Simulation summary

We ran r2SCAN on YNb2Ru5B2 (Cmmm) and found that its elastic tensor component C11 is 456 GPa, its elastic tensor component C12 is 157 GPa, its elastic tensor component C13 is 143 GPa, its elastic tensor component C22 is 414 GPa, its elastic tensor component C23 is 143 GPa and its elastic tensor component C33 is 443 GPa.